First-principles data

Task: estimate the r²SCAN result for monoclinic AlInO3 in P2_1/m (remark: doubtful).
Answer: hole effective mass (harmonic mean over directions) 1.660 m_0

Task: estimate the r²SCAN result for monoclinic Zn3Mg3SiO8 in C2/m (remark: doubtful).
Answer: hole effective mass (harmonic mean over directions) 0.867 m_0